crystal & system & functional & remark & harmonic wavenumber [cm-1] \\
\hline
α-cristobalite SiO$_2$(101) slab bearing 4.9 single silanols (≡Si-OH) per square nanometer of surface & band of the rock of CH3 bonded to C (mixed with the rock of CH2 bonded to C and N; the highest in wavenumber of 3 such; one mode per cell) at the reacting site after the step O-H* + SiMe3(NEt2) → O-SiMe2(NEt2)* + CH4, cell covering 1.6 square nanometres & GGA-PBEsol & such values missed their lab check in r2SCAN+rVV10; the product may have lower forms & 1168 \\